{"formula": "amorphous Ta3N5", "case": "reaction Ta-N + HF → Ta-F + H-N of one molecule with one Ta-N bond, at one 2.08 Å bond picked for a low transition state, with the attacked Ta bonded to 6 N, and the leaving N to 3 Ta at angles of 90° and 100° to the bond, in the product", "xc": "r2SCAN+rVV10", "remark": "a learned potential made the glass; the molecule falls apart with no barrier; the attacked bond doesn't fully break", "distance from the attacked Ta to the leaving N [Å]": 2.25, "distance from the attacked Ta to the molecule's F [Å]": 1.96, "distance from the molecule's F to the transferred H [Å]": 2.15, "distance from the leaving N to the transferred H [Å]": 1.03}